Simulation summary

Compound	Space group	Theory	Lowest zone-centre optic mode frequency (negative when imaginary) [cm⁻¹]
Rb2AuBr	P4/mmm	WC	45.22